Simulation summary

With DFT-r2SCAN, we obtain for PdNiTe (Pnma) a ΔH_f of -0.24 eV per atom. Calculations on the (010) surface of Sc2Se3 (P21/m) (9.5 Å film) with PET-OMat-S (machine-learned potential) yield a surface energy γ of 0.62 J/m2.